{"compound": "Ca5Bi3", "space_group": "P6_3/mcm", "method": "r2SCAN+rVV10", "mean Bader basin volume (Ca) [Å³]": 17.5, "mean Bader basin volume (Bi) [Å³]": 55.2}
{"compound": "cubic LaNiO3", "method": "r2SCAN+U", "mean Bader basin volume (La) [Å³]": 17.1, "mean Bader basin volume (Ni) [Å³]": 6.8, "mean Bader basin volume (O) [Å³]": 10.7}
{"compound": "Tl2Zn3RhF12", "space_group": "C2/m", "method": "DFT-r2SCAN", "mean Bader basin volume (Tl) [Å³]": 34.4, "mean Bader basin volume (Zn) [Å³]": 8.6, "mean Bader basin volume (Rh) [Å³]": 10.6, "mean Bader basin volume (F) [Å³]": 14.6}
{"compound": "C9H7BrN2O4", "space_group": "P2_1", "method": "r2SCAN+rVV10", "mean Bader basin volume (C) [Å³]": 9.0, "mean Bader basin volume (H) [Å³]": 5.2, "mean Bader basin volume (O) [Å³]": 16.7, "mean Bader basin volume (N) [Å³]": 10.9, "mean Bader basin volume (Br) [Å³]": 36.3}